1. bare Mo(110) versus β-Si3N4(0001) with 6.0 OH and 6.0 NH per nm², initial uptake of MoO2Cl2 after the inhibitor bis(dimethylamino)dimethylsilane (100 Pa; a full layer wherever it stays), precursor at 10 Pa: transition-state theory on r²SCAN+rVV10 (no better than guessing on published processes) (remark: this method missed its lab check on sticking probabilities; first steps on ideal surfaces, not a film's selectivity; the slab has a lower form; this approach missed its lab check on selectivity; uptake on Mo(110) is rough; uptake on hydroxylated Si3N4 may be too high) log10 of the uptake rate on Mo(110) over that on hydroxylated Si3N4 (250 °C) 15.0, log10 of the uptake rate on Mo(110) over that on hydroxylated Si3N4 (400 °C) 12.9, log10 of the uptake rate on Mo(110) over that on hydroxylated Si3N4 (550 °C) 11.5